At the DFT-r2SCAN level, Cu on the Si site at the coincidence interface between tetragonal MoSi$_{2}$(110) and N-terminated TiN(111) (one solute atom per 0.71 nm², matched at 4:9 surface cells, rotated by 0.1°, TiN strained by 0.9% and 0.6%) (remark: not checked against measurements; an idealized interface, with no sites tried inside the TiN; the fracture surfaces are metastable) shows a free-surface segregation energy from a substitutional site in bulk MoSi$_{2}$ (negative if bound), solute on the MoSi$_{2}$ fracture surface of -0.74 eV.